Gd8Ti7O24 in P-1, no. 2 by r2SCAN meta-GGA => V/N 12 A^3/atom
Co21Si2C6 in Fm-3m by DFT (PBEsol) => bulk elastic modulus 303 GPa
Fe5Pt3 in Cmmm by r2SCAN meta-GGA => net spin moment 2.1 μ_B/atom
Bi3GaS6 in P21/m, no. 11 by r2SCAN+rVV10 => crystallographic density Dx 6.23 g/cm3, cohesion energy 3.39 eV/atom
Sr5O4 in R-3m, no. 166 by r2SCAN+rVV10 => crystallographic density Dx 4.62 g/cm3, signed distance to the hull of all other phases (positive above) 77 meV per atom, cohesion energy 4.97 eV/atom, total density of states (TDOS) at EF 0.26 per eV per atom
RbB4CN3 in Cmcm by r2SCAN meta-GGA => crystallographic density Dx 2.35 g/cm3, signed distance to the hull of all other phases (positive above) 1 meV per atom, cohesion energy 6.29 eV/atom
zinc chromate in Cmcm, no. 63 by r2SCAN+rVV10 => V/N 12 A^3/atom
MnAl2B in Pmmm, no. 47 by r2SCAN meta-GGA => bulk elastic modulus 105 GPa
CsNaSr2Ru6As6 in P4mm, no. 99 by r2SCAN+rVV10 => average surface energy γ_avg of the Wulff particle 0.39 J/m2, percentage area of the main crystallographic form in the equilibrium habit 80 %, Wulff shape flatness 8.06, elongation of the equilibrium morphology 1, sphericity of the Wulff shape 0.50
uranyl metavanadate in Pnma, no. 62, (011) surface plane by r2SCAN meta-GGA => E_ads(H) on an anion -0.56 eV
NiAu3 in P4/mmm, no. 123 by r2SCAN meta-GGA => crystallographic density Dx 17.16 g/cm3, signed distance to the hull of all other phases (positive above) 54 meV per atom, cohesion energy 3.68 eV/atom, total density of states (TDOS) at EF 0.20 per eV per atom
CeThZr4N8 in Amm2 by r2SCAN meta-GGA => crystallographic density Dx 7.52 g/cm3, signed distance to the hull of all other phases (positive above) 0 meV per atom, cohesion energy 6.87 eV/atom, total density of states (TDOS) at EF 0.01 per eV per atom
gadolinium zirconate in Cc, no. 9 by r2SCAN meta-GGA => crystallographic density Dx 6.91 g/cm3, signed distance to the hull of all other phases (positive above) 5 meV per atom, cohesion energy 7.33 eV/atom
CsYZnTe3 in Cmcm, neutral Te vacancy by r2SCAN+rVV10 => vacancy-induced change in total magnetic moment 0.00 Bohr magnetons
Li7AlNb2O10 in P1, no. 1 by r2SCAN meta-GGA => self-trapped electron level depth 2.25 eV, self-trapping energy of the electron polaron 1.01 eV, Nb-site electron polaron level below the conduction band edge 2.25 eV
Li2ZnSnS4 in Pc, (230) surface by r2SCAN meta-GGA => γ_surf 0.5 J/m2
MoBeB in P63/mmc by DFT-LDA => crystallographic density Dx 7.15 g/cm3, signed distance to the hull of all other phases (positive above) -26 meV per atom, total density of states (TDOS) at EF 0.29 per eV per atom
Y2C2Te in Cmcm, no. 63, (110) surface plane by r2SCAN+rVV10 => work function φ 3.5 eV
ScHf3N4 in P-3m1, no. 164 by r2SCAN meta-GGA => modulus of elasticity in shear 184 GPa, Young's modulus E 447 GPa
Ba3SrAg8Si4S16 in P-42m, no. 111, (001) surface plane by r2SCAN+rVV10 (remark: may be polar) => γ_surf 0.9 J/m2
Lu2Si4CN6 in P21/c, no. 14, (021) surface plane by r2SCAN meta-GGA => γ_surf 2.3 J/m2
GdAlO3 in R-3c by r2SCAN meta-GGA => E_f -3.6 eV/atom; vs measured: GdAlO3 (perovskite, Pnma): formation enthalpy -1785 kJ/mol, or -3.7001 eV/atom (298 K)
Hf12Al4C9 in P-3m1, no. 164 by r2SCAN meta-GGA => E_f -0.9 eV/atom
Ba2ScRuAsO3 in P4/nmm by r2SCAN+rVV10 => E_f -2.6 eV/atom